{"compound": "La4Cu4O4SSe3", "space_group": "P4mm", "system": "neutral vacancy on the Se sublattice (site 2 of 2), 32-atom supercell", "method": "HISS", "calculated largest gap near E_F [eV]": 2.186, "calculated energy separation between the highest filled and lowest empty states [eV]": 2.186}
{"compound": "CrB-type YSi", "space_group": "Cmcm", "system": "Zr substituting for Y, 1 in 16", "method": "r2SCAN", "substitutional energy [eV]": 0.26}
{"compound": "Y2VO5", "space_group": "C2/c", "system": "O-site N (site 2 of 5), substituted fraction x = 1/20", "method": "r2SCAN", "substitutional energy [eV]": 2.65}
{"compound": "KCuTe", "space_group": "P-6m2", "system": "(11-20) surface, 15.4 Å film", "method": "HSE06", "γ_surf [J/m2]": 0.33}
{"compound": "Ru3Rh4Co7", "space_group": "P3m1", "system": "Co-site Mn (site 1 of 7), 14.3% Mn-doped", "method": "r2SCAN", "N(E) within ~0.4 eV of E_F [states/eV per atom]": 1.050, "spin polarization near E_F [%]": -5.41, "total spin moment m_s of the cell [μ_B]": 13.56, "max. atomic spin moment m_s [μ_B]": 3.093}
{"compound": "Nb2WAlC2", "space_group": "P6_3mc", "system": "Al-site Fe, substituted fraction x = 1/8", "method": "r2SCAN", "cell length a [angstrom]": 3.075, "lattice parameter c [angstrom]": 19.04, "⟨d⟩ from the doped site to its 12 NNs [angstrom]": 2.953, "ΔV_atom/V_atom [%]": -0.173}
{"compound": "MnCr3Co4Ge4", "space_group": "C2/m", "method": "r2SCAN", "mean Mn–neighbor distance (14 nearest neighbors) [angstrom]": 2.691, "mean Cr–neighbor distance (14 nearest neighbors) [angstrom]": 2.689}
{"compound": "HgCu2SbS4", "space_group": "Fmm2", "method": "HSE06", "N(E) within ~0.4 eV of E_F [states/eV per atom]": 0.258}